First-principles data

According to RPBE, Si at the (11-24)[1-100] symmetric tilt grain boundary in hcp Ru (1.55 solute atoms per nm²) (remark: the same calculation in r2SCAN missed its lab check) has a segregation energy at the most stable site, relative to the most stable site in bulk Ru (negative = bound) of -1.13 eV.